DFT results

zinc-blende beryllium sulfide in F-43m, tin at the sulfur position, 1/16 substitution
functional: optB88-vdW
net spin magnetic moment per cell: 1.997 μ_B
maximum local spin moment: 0.813 μ_B

InZnPt in F-43m, (110) surface plane, 6.5-Å-thick slab
functional: PET-OMAD-S (machine-learned potential)
surface energy γ: 0.95 J m-2

scandium oxychloride in Pmmn, sheet, 2-layer slab
functional: HISS
remark: doubtful
hole conductivity effective mass (directional harmonic mean): 1.708 m₀

NiPS in Pca2_1, (010) surface plane, 11.0-Å-thick slab
functional: HSE06 hybrid DFT
WF: 5.23 eV

ZnV4GeC2 in P-6m2, (11-20) surface plane, 4.4-Å-thick slab
functional: PET-OMAD-S (machine-learned potential)
surface energy γ: 2.67 J m-2

Ga8P5As3 in R3m, neutral gallium-on-phosphorus antisite defect (site 2 of 5), 48-atom supercell, elemental reference states
functional: SevenNet-0 (machine-learned potential)
defect formation enthalpy ΔH_f: 1.38 eV

TaMg2N3, (100) film, film thickness ca. 10 Å, Miller–Bravais indices {11-20} in the hexagonal parent, Cd substitution at the outermost Mg positions
functional: HISS
theoretical band gap: 3.20 eV

rock-salt cadmium oxide, arsenic at the oxygen position, 1/16 substitution
functional: r2SCAN meta-GGA
lattice parameter along the a axis: 4.775 Å
mean distance between the dopant and its 6 nearest neighbours: 2.564 Å
ΔV/V (per-atom volumes): 4.462 %

WZrPdSe6, chlorine at the selenium position (site 4 of 6) in a sheet, 1/18 substitution
functional: HSE06 hybrid DFT
electronic DOS in a window of about ±0.4 eV centered on the Fermi energy: 0.151 states/eV per atom

Al6CoRh3Ru2 in I4/mmm
functional: r2SCAN meta-GGA
lattice parameter along the a axis: 4.180 Å
unit cell dimension c: 17.72 Å

GaSc2YN in P4/mmm, neutral yttrium-on-scandium antisite defect, 30-atom supercell, elemental reference states
functional: HSE06 hybrid DFT
remark: doubtful: it includes the strain energy of another functional's geometry
defect formation enthalpy ΔH_f: 0.37 eV

Au2PdMg8 in Immm, (001) surface plane, 6.2-Å-thick slab
functional: r2SCAN meta-GGA
surface energy γ: 0.95 J m-2

Ni6MnTa in P4/mmm
functional: r2SCAN meta-GGA
enthalpy of formation: -0.27 eV per atom

Zr8N2O in C2/m, (010) surface plane, 3.8-Å-thick slab
functional: r2SCAN meta-GGA
WF: 3.17 eV

RbCl2 in I4/mmm, (100) surface plane, 9.0-Å-thick slab
functional: DFT (PBEsol)
IP: 6.04 eV

Cu2SrSe2 in P-3m1, (11-20) surface plane, 4.1-Å-thick slab
functional: r2SCAN+D3(BJ)
surface energy γ: 0.57 J m-2

Mo2Nb2TaSi10 in Fmmm, neutral niobium-on-molybdenum antisite defect, 45-atom supercell, elemental reference states
functional: r2SCAN-L
remark: doubtful: it includes the strain energy of another functional's geometry
defect formation enthalpy ΔH_f: 0.00 eV

MoW2 in I4/mmm, (001) surface plane, 9.4-Å-thick slab
functional: r2SCAN+SOC
surface energy γ: 4.37 J m-2

Al3RuSc2 in P6_3/mmc, cadmium at the aluminum position, 5.56% Cd-doped
functional: r2SCAN meta-GGA
lattice parameter along the a axis: 5.283 Å
unit cell dimension c: 8.575 Å
mean distance between the dopant and its 6 nearest neighbours: 2.707 Å
ΔV/V (per-atom volumes): 0.807 %

Zn3HgCdTe5 in R3m
functional: PET-OMat-S (machine-learned potential)
incompressibility: 38 GPa

PdSe6Br2 in P-1
functional: HSE06+D3(BJ)
theoretical largest spacing between adjacent energy levels near the Fermi level: 1.645 eV
theoretical ε(lowest unoccupied) − ε(highest occupied): 1.645 eV

IrRuMgGe in F-43m
functional: WC
remark: doubtful: it includes the strain energy of another functional's geometry
enthalpy of formation: -0.30 eV per atom

VTiO4 in C2/m, (001) surface plane, 6.2-Å-thick slab
functional: HSE06 hybrid DFT
electron affinity (EA): 5.31 eV

Nb2PdS4Se2 in C2/m, gold at the palladium position, 1/5 substitution
functional: rVV10
substitution energy: 1.00 eV